DFT results

Compound & Symmetry & Case & Functional & Remark & Result \\
\hline
Zr2S3Se & Pmn21 & - & rVV10 & - & calculated energy band gap 0.76 eV \\
GaAl$_{2}$N$_{2}$As & P1 & neutral interstitial copper, pure-element reservoirs, 24-atom supercell & optB88-vdW & doubtful: it includes the strain energy of another functional's geometry & defect formation energy 2.79 eV \\
MgLu$_{2}$B$_{6}$ & P6/mmm & - & DFT-r2SCAN & - & density ρ 7.598 g/cm3; mean nearest-neighbour (NN) spacing 2.087 Å; unit-cell parameter a 5.512 Å; lattice constant c 3.647 Å; avg. distance from Lu to its 12 NNs 2.588 Å \\
Li2CuAs & P-3m1 & Zn substituting for Li, 1 in 36 & PET-OMAD-S (machine-learned potential) & - & substitutional energy 1.18 eV \\
NbVW$_{2}$Si$_{2}$C$_{6}$ & Cm & - & DFT-r2SCAN & - & near-Fermi-level density of states (DOS, window half-width ≈ 0.4 eV) 0.339 states/eV per atom \\
AgIn5S4Se4 & P-42m & neutral In vacancy (next to 4 S), 28-atom cell & DFT-r2SCAN & doubtful & net spin magnetization integrated over the cell 0.333 μB; maximum site-projected spin moment 0.146 μB \\
Hf$_{5}$Ti$_{3}$C$_{2}$N$_{4}$ & P1 & - & DFT-PBEsol & - & volume per atom 12.4 A^3/atom \\
In$_{5}$AlAs$_{4}$Sb$_{2}$ & P1 & neutral arsenic antisite on the indium site (site 1 of 5), pure-element reservoirs, 24-atom supercell & DFT-r2SCAN & - & defect formation energy 1.92 eV \\
Ta$_{4}$SiC$_{2}$ & Cmcm & neutral interstitial hydrogen, 42 atoms/cell & r2SCAN-L & - & near-Fermi-level density of states (DOS, window half-width ≈ 0.4 eV) 0.374 states/eV per atom \\
Y5InTe4 & - & (001) film, about 9 Å thick (on the ordered crystal's own axes), with Ga for the outermost In & BEEF-vdW & - & work function φ 3.35 eV \\
MgTiTa & P4/nmm & tungsten at the tantalum position, sublattice concentration 1/8 & MS1 & - & near-Fermi-level density of states (DOS, window half-width ≈ 0.4 eV) 0.912 states/eV per atom \\
YAg$_{8}$ & I4/mmm & - & DFT-PBEsol & - & lowest Γ-point phonon frequency excluding acoustic modes (imaginary reported as negative) 69.85 1/cm \\
La4Sb3O4 & C2 & neutral La vacancy (site 2 of 3), 33-atom cell & HSE12s & - & near-Fermi-level density of states (DOS, window half-width ≈ 0.4 eV) 0.235 states/eV per atom \\
RhCo4Pt3 & C2/m & (010) surface, 4.0 Å film & DFT-PBEsol & - & near-Fermi-level density of states (DOS, window half-width ≈ 0.2 eV) 1.501 states/eV per atom; degree of spin polarisation around E$_{F}$ -50.66 %; maximum site-projected spin moment 2.049 μB \\
In$_{4}$GaAlP$_{6}$ & P3m1 & - & DFT-HSE06 & - & calculated largest energy gap near the Fermi level 1.510 eV; calculated ε(lowest unoccupied) − ε(highest occupied) 1.510 eV \\
CdZn$_{3}$S$_{3}$Te & P3m1 & neutral vacancy on the zinc sublattice (site 3 of 6), pure-element reservoirs, 48-atom supercell & DFT-PBEsol & - & defect formation energy 3.06 eV \\
L12 ScIr$_{3}$ & Pm$\bar{3}$m & neutral vacancy on the scandium sublattice, Sc-rich environment, 32 atoms per supercell & DFT-PBEsol & - & defect formation energy 4.98 eV \\
CsYMnBr6 & P312 & - & LDA+U+SOC & doubtful & m$_{h}$* (harmonic average over directions) 3.950 m0 \\
CaMg$_{2}$Y$_{3}$(110) slab & P4/mmm & film 5.3 angstroms in thickness & DFT-r2SCAN & - & work function φ 3.25 eV \\
Pt$_{3}$AuZn$_{4}$(110) slab & P4/mmm & film 8.1 angstroms in thickness & DFT-HSE06 & - & near-Fermi-level density of states (DOS, window half-width ≈ 0.2 eV) 0.265 states/eV per atom \\
Li$_{2}$NiO$_{2}$ & - & (0001)-oriented slab, t ≈ 10 Å, outermost Li atoms replaced with Cu & DFT-r2SCAN & - & near-Fermi-level density of states (DOS, window half-width ≈ 0.2 eV) 0.245 states/eV per atom; degree of spin polarisation around E$_{F}$ 73.00 %; maximum site-projected spin moment 1.593 μB \\
Bi$_{7}$Sb & R3m & - & DFT-r2SCAN & - & mixing enthalpy (reference states: Bi and Sb, both in space group R$\bar{3}$m) -0.364 meV/atom \\
MnAu$_{9}$Ag$_{2}$ & P4/mmm & neutral interstitial hydrogen, pure-element reservoirs, 24-atom supercell & PET-OMat-S (machine-learned potential) & not the ground state & defect formation energy 0.82 eV \\
BaCrP$_{2}$O$_{7}$ & P$\bar{1}$ & neutral vacancy on the oxygen sublattice (site 6 of 7), 44 atoms/cell & DFT-HSE06 & - & calculated largest energy gap near the Fermi level 3.768 eV; calculated ε(lowest unoccupied) − ε(highest occupied) 3.768 eV; net spin magnetization integrated over the cell 16 μB; maximum site-projected spin moment 3.361 μB \\